Calculated properties

r²SCAN+rVV10 run on MgNi2Si2 (I4/mmm), Zn substituting for Si, 1 in 10 finished: substitution energy = 1.0 eV
BEEF-vdW run on Zr4Pd4Cu4Ga2AlIn (I-42m) (remark: doubtful: it includes the strain energy of another functional's geometry) finished: energy of formation = -0.5 eV per atom
HISS run on magnesium copper oxide Mg₄CuO₅ (I4/mmm), gold substitutional on copper, 1/5 substitution finished: net spin moment of the cell = 3 μB, largest spin moment on one atom = 0.778 μB
MACE-MPA-0 (machine-learned potential) run on RhIrPt₂ intermetallic (F222) finished: volume = 15 Å³ per atom